Simulation summary

w-AlN, pair made of a hafnium-for-aluminum substitution and a nitrogen vacancy (Hf(Al)–V(N)), charge 0, spin 1, about Cs symmetry, nucleus: N with 4 Al at 1.87 to 1.92 Å, 3.63 Å from the atom with the most spin, mean of 2 alike by DD-PBE0 on HSE06 geometries → isotropic hyperfine parameter A_iso of ¹⁴N 9.23 MHz, nitrogen-14 anisotropic hyperfine parameter (A∥ − a)/2 1.23 MHz, ¹⁴N quadrupole coupling constant e²qQ/h -0.14 MHz, integrated spin magnetization in the atom's Voronoi volume 0.053 electrons
hexagonal GaN, pair made of a fluorine-for-nitrogen substitution and a lithium-for-gallium substitution (F(N)–Li(Ga)), charge +1, spin 1/2, about Cs symmetry, nucleus: N with 3 Ga at 1.94 to 1.95 Å and 1 Li at 2.37 Å, with the most spin by r²SCAN on HSE06 geometries (remark: in a test radical the isotropic part was over 25% off the all-electron value) → isotropic hyperfine parameter A_iso of ¹⁴N 46.2 MHz, nitrogen-14 anisotropic hyperfine parameter (A∥ − a)/2 31.9 MHz